Q: What does LDA on r2SCAN+rVV10 geometries give for a shorted capacitor of polar (Pca21) ZrO2 (111) between Ir(111) electrodes (6 cation planes thick, fcc Ir strained to fit the film, abrupt single-domain model, polarization counted from cubic fluorite) (remark: the same calculation in HSE06 missed its lab check)?
A: The electron barrier (interface that the polarization points away from) is 1.55 eV, the electron barrier (interface that the polarization points toward) is 1.73 eV, the hole barrier (interface that the polarization points away from) is 2.22 eV and the hole barrier (interface that the polarization points toward) is 2.04 eV.

Q: What does spin-polarized r2SCAN+rVV10 on geometries relaxed without spin give for an MFM capacitor at V = 0 (film: Pca21 Hf$_{0.5}$Zr$_{0.5}$O$_{2}$ (001), both electrodes: TiN (111) with Ti termination) (8 cation planes thick, ordered alloy, rock-salt TiN strained to fit the film, abrupt single-domain model, polarization counted from cubic fluorite, with 1/2 O removed for each outermost cation at its top interface, polarized toward the top interface) (remark: the same calculation in HSE06 missed its lab check; the film became distorted at an interface)?
A: The electron barrier (interface that the polarization points away from) is 0.80 eV, the electron barrier (interface that the polarization points toward) is 0.63 eV, the hole barrier (interface that the polarization points away from) is 3.79 eV and the hole barrier (interface that the polarization points toward) is 3.96 eV.

Q: What does HSE06 band edges on the r2SCAN+rVV10 line-up give for a tetragonal P42/nmc HfO$_{2}$ (100) film sandwiched between W(110) electrodes under short-circuit conditions (8 cation planes thick, clamped to the polar phase's lattice, pseudocubic indices, fourfold axis in the plane along the polar phase's long axis, bcc W strained to fit the film, abrupt single-domain model) (remark: this method missed its lab check)?
A: The electron barrier (mean of both interfaces) is 1.79 eV and the hole barrier (mean of both interfaces) is 4.42 eV.

Task: estimate the TASK on r2SCAN+rVV10 geometries result for a shorted capacitor of polar (Pca21) Hf0.5Zr0.5O2 (111) between Ru(0001) electrodes (10 cation planes thick, ordered alloy, hcp Ru strained to fit the film, abrupt single-domain model, polarization counted from cubic fluorite) (remark: the same calculation in HSE06 missed its lab check).
Answer: electron barrier (interface that the polarization points away from) 2.19 eV, electron barrier (interface that the polarization points toward) 2.44 eV, hole barrier (interface that the polarization points away from) 3.13 eV and hole barrier (interface that the polarization points toward) 2.88 eV

Q: What does PBEsol on r2SCAN+rVV10 geometries give for a shorted parallel-plate capacitor made of (0001)-oriented WZ Al$_{0.67}$Sc$_{0.33}$N and (111)-oriented, nitrogen-terminated TiN electrodes (8 cation layers, ordered alloy whose minority cations form zigzag chains, rocksalt TiN pseudomorphic to the film, single ferroelectric domain, abrupt junctions) (remark: the same calculation in HSE06 missed its lab check; the electrode is strained by up to 5.6%)?
A: The electron barrier (interface that the polarization points away from) is 2.11 eV, the electron barrier (interface that the polarization points toward) is 2.13 eV, the hole barrier (interface that the polarization points away from) is 0.68 eV and the hole barrier (interface that the polarization points toward) is 0.66 eV.

Task: estimate the TASK on r2SCAN+rVV10 geometries result for a BaTiO$_{3}$(001) thin-film capacitor (polar tetragonal P4mm phase) with TiN(001) electrodes at zero bias (short circuit) (17 cation planes thick, ending in BaO, rock-salt TiN strained to fit the film, abrupt single-domain model) (remark: the same calculation in HSE06 missed its lab check; the electrode is strained by up to 6.1%; carriers spilled into the film in r2SCAN+rVV10, so barriers and fields reflect a pinned band edge, not the interface).
Answer: electron barrier (interface that the polarization points away from) -0.45 eV, electron barrier (interface that the polarization points toward) 0.03 eV, hole barrier (interface that the polarization points away from) 3.08 eV and hole barrier (interface that the polarization points toward) 2.60 eV

Q: What does PBEsol on r2SCAN+rVV10 geometries give for a shorted capacitor of wurtzite AlN (0001) between RuAl(110) electrodes (8 cation planes thick, CsCl-type RuAl strained to fit the film, abrupt single-domain model) (remark: the same calculation in HSE06 missed its lab check; the electrode is strained by up to 6.2%; an electrode reconstructed)?
A: The electron barrier (interface that the polarization points away from) is 2.20 eV, the electron barrier (interface that the polarization points toward) is 2.50 eV, the hole barrier (interface that the polarization points away from) is 2.03 eV and the hole barrier (interface that the polarization points toward) is 1.73 eV.

Task: estimate the RPBE on r2SCAN+rVV10 geometries result for the Mo(110)/w-Al$_{0.67}$Sc$_{0.33}$N(0001)/Mo(110) capacitor in short circuit (8 cation planes thick, ordered alloy with zigzag chains of the rarer cation, bcc Mo strained to fit the film, abrupt single-domain model, with 1 N added for each outermost cation at its top interface, polarized toward the top interface) (remark: the same calculation in HSE06 missed its lab check).
Answer: electron barrier (interface that the polarization points away from) 0.98 eV, electron barrier (interface that the polarization points toward) 1.85 eV, hole barrier (interface that the polarization points away from) 2.09 eV and hole barrier (interface that the polarization points toward) 1.22 eV

Q: What does RPBE on r2SCAN+rVV10 geometries give for a shorted capacitor of wurtzite Al0.75Y0.25N (0001) between Nb-ended NbN(111) electrodes (8 cation planes thick, ordered alloy with zigzag chains of the rarer cation, rock-salt NbN strained to fit the film, abrupt single-domain model) (remark: the same calculation in HSE06 missed its lab check; the electrode is strained by up to 7.4%; an electrode reconstructed)?
A: The electron barrier (interface that the polarization points away from) is 0.70 eV, the electron barrier (interface that the polarization points toward) is 0.99 eV, the hole barrier (interface that the polarization points away from) is 2.15 eV and the hole barrier (interface that the polarization points toward) is 1.87 eV.

Q: What does RPBE on r2SCAN+rVV10 geometries give for a shorted parallel-plate capacitor made of (0001)-oriented WZ GaN and (111)-oriented, carbon-terminated TiC electrodes (8 cation layers thick, rock-salt TiC strained to match the film, single domain) (remark: the same calculation in HSE06 missed its lab check; an interface reacted; a band edge is near the Fermi level in r2SCAN+rVV10, so carriers may spill into the film; in GaN, electron barriers came out too high and hole barriers too low)?
A: The electron barrier (interface that the polarization points away from) is 0.15 eV, the electron barrier (interface that the polarization points toward) is 1.67 eV, the hole barrier (interface that the polarization points away from) is 1.83 eV and the hole barrier (interface that the polarization points toward) is 0.31 eV.

Task: estimate the HSE06 band edges on the r2SCAN+rVV10 line-up result for a short-circuited Cu(001)/PbTiO$_{3}$(001)/Cu(001) capacitor with a tetragonal P4mm film (17 cation planes thick, ending in PbO, fcc Cu strained to fit the film, abrupt single-domain model) (remark: this method missed its lab check; the electrode is strained by up to 8.7%; a band edge is near the Fermi level in r2SCAN+rVV10, so carriers may spill into the film).
Answer: electron barrier (interface that the polarization points away from) 1.80 eV, electron barrier (interface that the polarization points toward) 0.71 eV, hole barrier (interface that the polarization points away from) 1.11 eV and hole barrier (interface that the polarization points toward) 2.19 eV

Q: What does r2SCAN+rVV10 give for a wurtzite AlN(0001) thin film sandwiched between VN(110) electrodes under short-circuit conditions (8-cation-layer monodomain film, abrupt interfaces, NaCl-type VN strained to match) (remark: the same calculation in HSE06 missed its lab check; the electrode is strained by up to 7.3%; an electrode reconstructed)?
A: The electron barrier (interface that the polarization points away from) is 3.03 eV, the electron barrier (interface that the polarization points toward) is 2.52 eV, the hole barrier (interface that the polarization points away from) is 1.88 eV and the hole barrier (interface that the polarization points toward) is 2.40 eV.

Task: estimate the r2SCAN+rVV10 result for a shorted parallel-plate capacitor made of (0001)-oriented WZ Ga$_{0.67}$Sc$_{0.33}$N and (111)-oriented, nitrogen-terminated TaN electrodes (8 cation layers, ordered alloy whose minority cations form zigzag chains, rocksalt TaN pseudomorphic to the film, single ferroelectric domain, abrupt junctions) (remark: the same calculation in HSE06 missed its lab check; the electrode is strained by up to 6.5%; an electrode reconstructed).
Answer: electron barrier (interface that the polarization points away from) 1.51 eV, electron barrier (interface that the polarization points toward) 1.19 eV, hole barrier (interface that the polarization points away from) 1.95 eV and hole barrier (interface that the polarization points toward) 2.27 eV

Q: What does LDA on r2SCAN+rVV10 geometries give for a shorted capacitor of polar (Pca21) Hf0.5Zr0.5O2 (001) between Mo(110) electrodes (8 cation planes thick, ordered alloy, bcc Mo strained to fit the film, abrupt single-domain model, polarization counted from cubic fluorite, with 1/2 O removed for each outermost cation at its top interface, polarized toward the top interface) (remark: the same calculation in HSE06 missed its lab check)?
A: The electron barrier (interface that the polarization points away from) is 1.29 eV, the electron barrier (interface that the polarization points toward) is 0.75 eV, the hole barrier (interface that the polarization points away from) is 2.70 eV and the hole barrier (interface that the polarization points toward) is 3.24 eV.

Q: What does PBEsol with a finer k-mesh on r2SCAN+rVV10 geometries give for a short-circuited Mo(110)/HfO$_{2}$(001)/Mo(110) capacitor with a monoclinic (P21/c) film (8 cation planes thick, clamped to the polar phase's lattice, twofold axis a along the polar phase's long axis, bcc Mo strained to fit the film, abrupt single-domain model) (remark: the same calculation in HSE06 missed its lab check)?
A: The electron barrier (mean of both interfaces) is 1.09 eV and the hole barrier (mean of both interfaces) is 2.95 eV.

Q: What does PBEsol on r2SCAN+rVV10 geometries give for a shorted capacitor of monoclinic (P21/c) HfO2 (001) between Si-ended CoSi2(001) electrodes (8 cation planes thick, clamped to the polar phase's lattice, twofold axis a along the polar phase's long axis, fluorite-type CoSi2 strained to fit the film, abrupt single-domain model) (remark: the same calculation in HSE06 missed its lab check; the electrode is strained by up to 5.6%)?
A: The electron barrier (mean of both interfaces) is 0.63 eV and the hole barrier (mean of both interfaces) is 3.40 eV.

Task: estimate the r2SCAN+rVV10 result for the Al(111)/w-Al$_{0.67}$Sc$_{0.33}$N(0001)/Al(111) capacitor in short circuit (8 cation planes thick, ordered alloy with zigzag chains of the rarer cation, fcc Al strained to fit the film, abrupt single-domain model, with 1 N removed and 1 O added for each outermost cation at its top interface, polarized away from the top interface) (remark: the same calculation in HSE06 missed its lab check).
Answer: electron barrier (interface that the polarization points away from) 0.62 eV, electron barrier (interface that the polarization points toward) 1.15 eV, hole barrier (interface that the polarization points away from) 2.78 eV and hole barrier (interface that the polarization points toward) 2.26 eV

Q: What does PBEsol with a finer k-mesh on r2SCAN+rVV10 geometries give for a short-circuited Pt(001)/PbTiO$_{3}$(001)/Pt(001) capacitor with a tetragonal P4mm film (17 cation planes thick, ending in PbO, fcc Pt strained to fit the film, single domain, with Ba in place of all the outermost cations at its top interface, polarized away from the top interface) (remark: the same calculation in HSE06 missed its lab check; an interface reacted)?
A: The electron barrier (interface that the polarization points away from) is 1.30 eV, the electron barrier (interface that the polarization points toward) is 0.80 eV, the hole barrier (interface that the polarization points away from) is 0.39 eV and the hole barrier (interface that the polarization points toward) is 0.88 eV.

Q: What does PBEsol with a finer k-mesh on r2SCAN+rVV10 geometries give for a shorted parallel-plate capacitor made of (0001)-oriented WZ AlN and (001)-oriented, silicon-terminated NiSi$_{2}$ electrodes (8 cation monolayers, fluorite-structured NiSi$_{2}$ epitaxially strained to the film, atomically sharp interfaces, single domain) (remark: the same calculation in HSE06 missed its lab check; an electrode reconstructed)?
A: The electron barrier (interface that the polarization points away from) is 1.21 eV, the electron barrier (interface that the polarization points toward) is 1.91 eV, the hole barrier (interface that the polarization points away from) is 3.03 eV and the hole barrier (interface that the polarization points toward) is 2.34 eV.

Q: What does HSE06 band edges on the r2SCAN+rVV10 line-up give for a shorted capacitor of polar (Pca21) HfO2 (001) between Pd(111) electrodes (8 cation planes thick, fcc Pd strained to fit the film, abrupt single-domain model, polarization counted from cubic fluorite) (remark: this method missed its lab check; the electrode is strained by up to 5.3%; an electrode reconstructed)?
A: The electron barrier (interface that the polarization points away from) is 3.23 eV, the electron barrier (interface that the polarization points toward) is 3.65 eV, the hole barrier (interface that the polarization points away from) is 2.95 eV and the hole barrier (interface that the polarization points toward) is 2.53 eV.

Task: estimate the RPBE on r2SCAN+rVV10 geometries result for a shorted parallel-plate capacitor made of (0001)-oriented WZ Al$_{0.75}$Y$_{0.25}$N and (111)-oriented, nitrogen-terminated TaN electrodes (8 cation layers, ordered alloy whose minority cations form zigzag chains, rocksalt TaN pseudomorphic to the film, single ferroelectric domain, abrupt junctions) (remark: the same calculation in HSE06 missed its lab check; the electrode is strained by up to 7.8%; an electrode reconstructed).
Answer: electron barrier (interface that the polarization points away from) 0.84 eV, electron barrier (interface that the polarization points toward) 1.11 eV, hole barrier (interface that the polarization points away from) 1.97 eV and hole barrier (interface that the polarization points toward) 1.71 eV

Task: estimate the r2SCAN+rVV10 result for the Pt(111)/w-Al$_{0.67}$Sc$_{0.33}$N(0001)/Pt(111) capacitor in short circuit (8 cation planes thick, ordered alloy with zigzag chains of the rarer cation, fcc Pt strained to fit the film, abrupt single-domain model, with 1/3 N removed for each outermost cation at its top interface, polarized away from the top interface) (remark: the same calculation in HSE06 missed its lab check).
Answer: electron barrier (interface that the polarization points away from) 1.63 eV, electron barrier (interface that the polarization points toward) 2.23 eV, hole barrier (interface that the polarization points away from) 1.73 eV and hole barrier (interface that the polarization points toward) 1.14 eV

Q: What does r2SCAN+rVV10 give for a (001)-oriented LaNiO$_{3}$/P4mm-KNbO$_{3}$/LaNiO$_{3}$ heterostructure with LaO-terminated electrodes under short-circuit boundary conditions (17 cation planes with NbO$_{2}$ outermost, LaNiO$_{3}$ (Pm-3m perovskite) strained to the film's in-plane cell, sharp-interface monodomain model) (remark: the same calculation in HSE06 missed its lab check; sensitive to the k-mesh; carriers spilled into the film in r2SCAN+rVV10, so barriers and fields reflect a pinned band edge, not the interface; rough, as the potential in the film isn't linear)?
A: The electron barrier (interface that the polarization points away from) is -0.34 eV, the electron barrier (interface that the polarization points toward) is -0.36 eV, the hole barrier (interface that the polarization points away from) is 2.31 eV and the hole barrier (interface that the polarization points toward) is 2.33 eV.

Task: estimate the PBEsol with a finer k-mesh on r2SCAN+rVV10 geometries result for a shorted parallel-plate capacitor made of (0001)-oriented WZ AlN and (111)-oriented, nitrogen-terminated NbN electrodes (8-cation-layer monodomain film, abrupt interfaces, NaCl-type NbN strained to match) (remark: the same calculation in HSE06 missed its lab check; an electrode reconstructed).
Answer: electron barrier (interface that the polarization points away from) 3.64 eV, electron barrier (interface that the polarization points toward) 2.85 eV, hole barrier (interface that the polarization points away from) 0.55 eV and hole barrier (interface that the polarization points toward) 1.34 eV

Q: What does r2SCAN+rVV10 give for a short-circuited W(110)/Hf$_{0.5}$Zr$_{0.5}$O$_{2}$(001)/W(110) capacitor with a monoclinic (P21/c) film (8 cation planes thick, ordered alloy, clamped to the polar phase's lattice, twofold axis a along the polar phase's long axis, bcc W strained to fit the film, abrupt single-domain model) (remark: the same calculation in HSE06 missed its lab check)?
A: The electron barrier (mean of both interfaces) is 1.08 eV and the hole barrier (mean of both interfaces) is 3.25 eV.

Q: What does PBEsol on r2SCAN+rVV10 geometries give for a shorted parallel-plate capacitor made of (0001)-oriented WZ GaN and (111)-oriented, silicon-terminated NiSi$_{2}$ electrodes (8 cation monolayers, fluorite-structured NiSi$_{2}$ epitaxially strained to the film, atomically sharp interfaces, single domain) (remark: the same calculation in HSE06 missed its lab check; carriers spilled into the film in r2SCAN+rVV10, so barriers and fields reflect a pinned band edge, not the interface; in GaN, electron barriers came out too high and hole barriers too low)?
A: The electron barrier (interface that the polarization points away from) is -0.34 eV, the electron barrier (interface that the polarization points toward) is 0.64 eV, the hole barrier (interface that the polarization points away from) is 2.23 eV and the hole barrier (interface that the polarization points toward) is 1.26 eV.

Q: What does TASK on r2SCAN+rVV10 geometries give for a short-circuited Al(001)/KNbO$_{3}$(001)/Al(001) capacitor with a tetragonal P4mm film (17 cation planes thick, ending in KO, fcc Al strained to fit the film, abrupt single-domain model) (remark: the same calculation in HSE06 missed its lab check; an electrode reconstructed; sensitive to the k-mesh; carriers spilled into the film in r2SCAN+rVV10, so barriers and fields reflect a pinned band edge, not the interface)?
A: The electron barrier (interface that the polarization points away from) is -0.14 eV, the electron barrier (interface that the polarization points toward) is -0.41 eV, the hole barrier (interface that the polarization points away from) is 2.57 eV and the hole barrier (interface that the polarization points toward) is 2.84 eV.

Task: estimate the HSE06 band edges on the r2SCAN+rVV10 line-up result for a slab of hexagonal wurtzite AlN(0001) in contact on both sides with the (0001) surface of short-circuited ruthenium electrodes (10 cation planes thick, hcp Ru strained to fit the film, abrupt single-domain model) (remark: this method missed its lab check; sensitive to the k-mesh).
Answer: electron barrier (interface that the polarization points away from) 3.12 eV, electron barrier (interface that the polarization points toward) 3.30 eV, hole barrier (interface that the polarization points away from) 2.55 eV and hole barrier (interface that the polarization points toward) 2.37 eV

Q: What does PBEsol on r2SCAN+rVV10 geometries give for the Nb(110)/w-AlN(0001)/Nb(110) capacitor in short circuit (8 cation layers thick, bcc Nb strained to match the film, abrupt interfaces, single domain) (remark: the same calculation in HSE06 missed its lab check)?
A: The electron barrier (interface that the polarization points away from) is 1.80 eV, the electron barrier (interface that the polarization points toward) is 2.26 eV, the hole barrier (interface that the polarization points away from) is 2.44 eV and the hole barrier (interface that the polarization points toward) is 1.98 eV.

Task: estimate the PBEsol on r2SCAN+rVV10 geometries result for a short-circuited Ag(001)/PbTiO$_{3}$(001)/Ag(001) capacitor with a tetragonal P4mm film (17 cation planes thick, ending in TiO2, fcc Ag strained to fit the film, abrupt single-domain model) (remark: the same calculation in HSE06 missed its lab check; the electrode is strained by up to 5.0%; carriers spilled into the film in r2SCAN+rVV10, so barriers and fields reflect a pinned band edge, not the interface).
Answer: electron barrier (interface that the polarization points away from) 0.59 eV, electron barrier (interface that the polarization points toward) -0.50 eV, hole barrier (interface that the polarization points away from) 1.00 eV and hole barrier (interface that the polarization points toward) 2.09 eV

Task: estimate the PBEsol on r2SCAN+rVV10 geometries result for a slab of Pca2_1 ZrO$_{2}$(111) in contact on both sides with the (111) surface of short-circuited platinum electrodes (6-cation-layer monodomain film, abrupt interfaces, face-centered cubic platinum strained to match, cubic fluorite as the polarization reference) (remark: the same calculation in HSE06 missed its lab check).
Answer: electron barrier (interface that the polarization points away from) 1.98 eV, electron barrier (interface that the polarization points toward) 1.90 eV, hole barrier (interface that the polarization points away from) 1.84 eV and hole barrier (interface that the polarization points toward) 1.92 eV

Q: What does PBEsol in Quantum ESPRESSO on r2SCAN+rVV10 geometries give for a shorted capacitor of wurtzite Al0.67Sc0.33N (0001) between B-ended ZrB2(0001) electrodes (8 cation planes thick, ordered alloy with zigzag chains of the rarer cation, AlB2-type ZrB2 strained to fit the film, abrupt single-domain model) (remark: the same calculation in HSE06 missed its lab check)?
A: The electron barrier (interface that the polarization points away from) is 1.00 eV, the electron barrier (interface that the polarization points toward) is 2.03 eV, the hole barrier (interface that the polarization points away from) is 2.03 eV and the hole barrier (interface that the polarization points toward) is 1.00 eV.